Computed values

Q: What does r2SCAN+rVV10 give for the reaction HfCl4 → HfCl3* + Cl* at a full inhibitor layer of p-toluidine (bound by toluidine → C7H8N* + ½ H2; 4.0 per nm²) on bare Cu(111) (1.48 nm² cell) (remark: the inhibitors move aside, over an unknown barrier)?
A: The Bader charge of the reacting Cu atom at the transition state is 0.11 e, the Bader charge of the reacting Hf atom at the transition state is 2.33 e and the Bader charge of the reacting Cl atom at the transition state is -0.60 e.